Q: What does PBEsol on r2SCAN geometries give for the (10-10) IDB* in hexagonal ZnO (zinc oxide) (space group P6_3mc, hexagonal) (2% biaxial compressive strain in the plane) (remark: not checked against measurements)?
A: The fault energy per unit area is 194 mJ/m².

Q: What does DFT (r2SCAN) give for the coherent twin boundary through the anions on (111) in TiC (space group Fm-3m) (remark: not checked against measurements)?
A: The fault energy per unit area is 1702 mJ/m².

Q: What does DFT (r2SCAN) give for the anti-phase boundary on the (110) plane in cubic GaAs (gallium arsenide) (space group F-43m, cubic) (after in-plane rigid-body translation from the ideal structure, 3% tensile strain normal to the plane, including work against the constant stress) (remark: not checked against measurements)?
A: The fault energy per unit area is 470 mJ/m².

Task: estimate the r2SCAN with an RPA correction result for the (0001) triple Shockley stacking fault with Zhdanov notation (5,3) in hexagonal SiC (silicon carbide) (space group P6_3mc, hexagonal) (4H polytype, Zhdanov notation read towards the Si face) (remark: not checked against measurements).
Answer: fault energy per unit area -12.2 mJ/m²

Q: What does LDA on r2SCAN geometries give for the inversion domain boundary of the type IDB* on (10-10) in GaN (space group P63mc) (under 3% compressive strain along the plane's normal, counting the work against that constant stress) (remark: not checked against measurements)?
A: The fault energy per unit area is 401 mJ/m².

Q: What does DFT (r2SCAN) give for the twin-like I3 (T2) stacking fault on (0001) planes in hexagonal InAs (indium arsenide) (space group P6_3mc, hexagonal) (remark: not checked against measurements)?
A: The fault energy per unit area is -30.2 mJ/m² and the unrelaxed fault energy is -29.4 mJ/m².

Task: estimate the PBEsol on r2SCAN geometries result for the anti-phase boundary on the (110) plane in cubic AlSb (aluminum antimonide) (space group F-43m, cubic) (slid off the ideal structure parallel to the fault plane, biaxially compressed by 2% in that plane) (remark: not checked against measurements).
Answer: fault energy per unit area 420 mJ/m²

Task: estimate the HSE06 on r2SCAN geometries result for the I2 stacking fault on (0001) in a random wurtzite Ga0.25In0.75N alloy (segregation-free) (remark: the same calculation in r2SCAN missed its lab check).
Answer: stacking fault energy (SFE) 93.9 mJ/m²

Q: What does PBEsol on r2SCAN geometries give for the extrinsic (extra-plane) stacking fault on (111) in cubic CdSe (cadmium selenide) (space group F-43m, cubic) (remark: not checked against measurements)?
A: The fault energy per unit area is 3.2 mJ/m².

Task: estimate the PBEsol on r2SCAN geometries result for the intrinsic stacking fault on (111) in a random fcc Cu0.25Pd0.75 alloy (without segregation) (remark: the same calculation in r2SCAN missed its lab check).
Answer: stacking fault energy (SFE) 132 mJ/m²

Q: What does LDA on r2SCAN geometries give for the extrinsic (extra-plane) stacking fault on (111) in cubic AlP (aluminum phosphide) (space group F-43m, cubic) (remark: not checked against measurements)?
A: The fault energy per unit area is 8.8 mJ/m².

Task: estimate the DFT (r2SCAN) result for the intrinsic stacking fault on (111) in Ge (space group Fd-3m) (with 10×10²⁰ free holes per cm³) (remark: not checked against measurements).
Answer: fault energy per unit area 72.4 mJ/m²